DFT results

HISS predicts that Ga3Al2BP6 in P3m1, #156 (on the lattice of Ga3Al2BAs6) has a calculated smallest direct gap of 1.686 eV.
hybrid DFT (HSE06) predicts that Zr2PtAl3 in Cmmm has a volume of 17.5 Å³ per atom.
DFT (LDA) predicts that Cs2P2SO5 in Imm2 (-2% biaxial strain in the (001) plane) has an energy relative to the unstrained cell of 2.351 meV/atom and a mean in-plane stress, positive in tension of -0.892 GPa.
SevenNet-l3i5 (machine-learned potential) gives Mn2Co4In5Ga in I4/mmm a transverse speed of sound in a polycrystal of 1.643 km/s and an elastic Debye temperature of 221.3 K.